First-principles data

Task: estimate the PBE+D3(BJ) result for Bi2ScSbS3Te3 (Cm, No. 8) (remark: doubtful).
Answer: effective mass of electrons 0.73 m_e

Q: What does mBJ give for Hg2In3GaSe8 (C2)?
A: The effective mass of electrons is 0.18 m_e.

Q: What does GGA-PBEsol give for Pb5Se4Te (R-3m, No. 166) (remark: doubtful: the gap is so narrow that the bands may be inverted)?
A: The effective mass of electrons is 0.11 m_e.

Task: estimate the rSCAN result for InGaSe2 (P63mc, No. 186).
Answer: effective mass of electrons 0.11 m_e

Task: estimate the GGA-PBEsol result for In2Ga2Al2SbAs5 (C2) (remark: doubtful: the gap is so narrow that the bands may be inverted).
Answer: effective mass of electrons 0.03 m_e

Task: estimate the GGA-PBE result for BaSrHfTiO6 (Pmm2, No. 25).
Answer: effective mass of electrons 0.67 m_e

Task: estimate the r2SCAN meta-GGA result for H2Zn4AsPO10 (P1, No. 1).
Answer: effective mass of electrons 0.40 m_e

Q: What does r2SCAN meta-GGA give for Cd4HgTe3Se2 (Imm2)?
A: The effective mass of electrons is 0.06 m_e.

Task: estimate the GGA-PBE result for Mg2SnSiP4 (I-4, No. 82).
Answer: effective mass of electrons 0.51 m_e

Q: What does DFT-LDA give for Cd2Sn2AsP3 (C2, No. 5) (remark: doubtful: the gap is so narrow that the bands may be inverted)?
A: The effective mass of electrons is 0.03 m_e.

Q: What does GGA-PBEsol give for Li4TaBiV2O12 (R3, No. 146) (remark: doubtful)?
A: The effective mass of electrons is 2.88 m_e.

Task: estimate the r2SCAN+D3(BJ) result for a 2D form of BiSb5Te9 (Cm, No. 8) (N = 2 layers).
Answer: effective mass of electrons 0.10 m_e